[LDA] tetragonal AgScZr₂ (P4mm): formation energy = -0.15 eV/atom
[r2SCAN] Zr6Si2Al (P-62m), on the lattice of Zr6Ga2Al: resistivity at 300 K = 103.6 μΩ cm
[rSCAN] tetragonal ZrPt₆Al (P4/mmm): density of states within about 0.2 eV of the Fermi level = 0.471 states/eV per atom
[LDA] rhombohedral BaSrBiAsO₆ (R3): electron effective mass = 0.37 m_e
[r2SCAN+rVV10] tetragonal MoFe₂ScN (P4/mmm) (remark: not the ground state; doubtful: it includes the strain energy of another functional's geometry): formation energy = -0.19 eV/atom
[rVV10] rhombohedral In₃GaSe₂S₂ (R3m): shear modulus (Hill average) = 15.95 GPa, Young's modulus (Hill average) = 40.70 GPa, elastic constant C11 = 71.70 GPa, elastic constant C12 = 22.66 GPa, elastic constant C13 = 14.92 GPa
[MS-B86bl] hcp Mg (P63/mmc): density of states within about 0.2 eV of the Fermi level = 0.379 states/eV per atom, mean Fermi velocity = 9.213 10⁵ m/s, Drude plasma energy (mean over directions) = 7.203 eV, Drude plasma energy (in the basal plane) = 6.859 eV, Drude plasma energy (along c) = 7.844 eV, resistivity times mean free path, ρλ (mean over directions) = 10.38 10⁻¹⁶ Ω m²
[r2SCAN] monoclinic Ba₂N₂H (C2/c), +1% biaxial strain in the (001) plane: density of states within about 0.2 eV of the Fermi level = 0.392 states/eV per atom, energy relative to the unstrained cell = 0.600 meV/atom, mean in-plane stress, positive in tension = 0.437 GPa
[PBEsol] hexagonal Mg₆RhIn₂ (P-62m): volume = 20.5 Å³/atom
[PBEsol] orthorhombic GaAlB₂P₄ (Amm2), -3% biaxial strain in the (001) plane: energy relative to the unstrained cell = 20.29 meV/atom, mean in-plane stress, positive in tension = -7.206 GPa
[SevenNet-l3i5 (machine-learned potential)] Mo2Ru3Ni (P-6m2), +4.5% shear strain between [11-20] and [1-100]: energy relative to the unstrained cell = 3.227 meV/atom, shear stress = 1.659 GPa
[SevenNet-l3i5 (machine-learned potential)] tetragonal CuZn₂BS₄ (I-4): volume = 17.1 Å³/atom
[LDA] orthorhombic Mg₂HgZnTe₄ (Pmm2), +1.6% biaxial strain in the (100) plane: volume = 32.3 Å³/atom
[r2SCAN] HfTiCu (P4/nmm): density of states within about 0.2 eV of the Fermi level = 0.502 states/eV per atom
[OFR2] rhombohedral Ba₂Mg₃In (R-3m), on the lattice of Ba2Mg3Al: density of states within about 0.2 eV of the Fermi level = 0.820 states/eV per atom
[HSE06] hexagonal RbY₂InS₄ (P-6m2): computed smallest direct gap = 3.078 eV
[r2SCAN+D3(BJ)] As4S5 (P21/m) (remark: without LO-TO splitting): highest zone-center phonon = 382 cm-1
[CHGNet 0.3.0 (machine-learned potential)] orthorhombic SnSi₃ (Imm2), +0.8% uniaxial strain along [001] (remark: without LO-TO splitting): highest zone-center phonon = 353 cm-1
[PBEsol] tetragonal Zr₃CuZn₂ (P4/mmm): formation energy = -0.23 eV/atom
[HSE06] tetragonal BeZnGe₂As₄ (I-4), -1% uniaxial strain along [110]: volume = 21.1 Å³/atom
[r2SCAN] tetragonal Al₄SnSiSe₂ (I-4) (remark: without LO-TO splitting): highest zone-center phonon = 432 cm-1
[MACE-MPA-0 (machine-learned potential)] tetragonal RhCu₂Ga (P4/mmm): formation energy = -0.32 eV/atom
[r2SCAN] rhombohedral KZn₄P₃ (R-3m): computed smallest direct gap = 0.979 eV
[HSE03] ZrV4W (F-43m): density of states within about 0.2 eV of the Fermi level = 1.178 states/eV per atom
[AM05] orthorhombic IrCu₃ (Pmmm), on the lattice of IrRh3: density of states within about 0.2 eV of the Fermi level = 0.909 states/eV per atom, mean Fermi velocity = 3.473 10⁵ m/s
[PBEsol] rhombohedral HfNb₂MoO₆ (R3): formation energy = -2.27 eV/atom
[HSE06+D3(BJ)] hexagonal WVS₂Se₂ (P-6m2): elastic constant C44 = 24.89 GPa, largest spin moment on one atom = 1.120 μB, Poisson's ratio (Hill average) = 0.217
[HSE06+D3(BJ)] monoclinic SOCl₂ (P2₁/m): lowest optical phonon at the zone centre (negative if imaginary) = 35.91 cm⁻¹
[LDA] Ga2Al3N3P2 (R3m): computed band gap = 0.00 eV
[HSE06+D3(BJ)] triclinic TlIn₃H₄S₄ (P1): volume = 21.5 Å³/atom
[HSE06] monoclinic Ga₈P₃As₄Sb (Pm): formation energy = -0.43 eV/atom
[r2SCAN+SOC] orthorhombic AgSn (Amm2) (remark: doubtful: it includes the strain energy of another functional's geometry): formation energy = 0.16 eV/atom